With Boltzmann equation in the hybrid HSE06, we obtain for wurtzite AlN (P6_3mc) (temperature: 500) an average κ_L at 500 K (HSE06, BTE) of 158.85 W/m-K, a lattice thermal conductivity along the least conductive direction at 500 K (BTE, HSE06) of 149.93 W/m-K, a κ_L,max/κ_L,min at 500 K (HSE06, BTE) of 1.09, a HSE06-BTE average phonon linewidth normalized by frequency at 500 K of 0.39 % and a coherence (tunnelling) conductivity normalised to total κ_L at 500 K (HSE06 + BTE) of 0.12 %.